Calculated properties

A15 V3Sb in Pm-3n, no. 223 was studied in MACE-MPA-0 (machine-learned potential), where its E_form equals -0.16 eV per atom.
Within DFT-r2SCAN, half-Heusler YPdSb in F-43m (-1.2% biaxial strain in the (001) plane) is found to have a volume of 23.4 Å³/atom.